compound	system	method	remark	Ta contribution to the conduction band minimum [%]	CB edge exchange splitting (minority spin minus majority spin) [eV]
monoclinic Ga₂O₃ (β phase, C2/m) with a substitutional Ta density of 6.3×10²⁰/cm³ (1.67% of the Ga lattice sites)	periodic array of neutral dopants, site beside 6 O, at the undoped r2SCAN lattice, no spin-orbit coupling	r²SCAN	not checked against measurements	2.9	0.027